compound & space group & system & functional & remark & result \\
\hline
4H-SiC & P63mc & interstitial H next to interstitial N, 4H polytype, charge +1, spin 1/2, about Cs symmetry, nucleus: C with 4 Si at 1.85 to 1.91 Å, 3.73 Å from the atom with the most spin, mean of 2 alike & r²SCAN on HSE06 geometries & in a test radical the isotropic part was over 25% off the all-electron value & isotropic ¹³C hyperfine coupling a 18.7 MHz; axial ¹³C hyperfine coupling b (A∥ = a + 2b) 5.21 MHz \\
cubic diamond (carbon) & - & NV center, charge -2, spin 1/2, about Cs symmetry, nucleus: C with 4 C at 1.48 to 1.55 Å, 1.48 Å from the atom with the most spin, mean of 2 alike & PBEsol on HSE06 geometries & - & isotropic ¹³C hyperfine coupling a -10.3 MHz; axial ¹³C hyperfine coupling b (A∥ = a + 2b) 0.95 MHz; net spin on the atom (in its Voronoi cell) 0.001 electrons \\